Calculated properties

Task: estimate the scalar-relativistic MP2 result for an isolated neutral Ta–Pb atom pair (lowest electronic state found, unrestricted calculation) (remark: less sure, as one determinant describes the pair poorly; unlike r2SCAN's).
Answer: net number of unpaired spins (1.6 Å apart) 1

Q: What does scalar-relativistic PBE0 give for an isolated neutral Lu–Re atom pair (lowest electronic state found, unrestricted calculation) (remark: unlike r2SCAN's)?
A: The net number of unpaired spins (0.45 Å apart) is 4.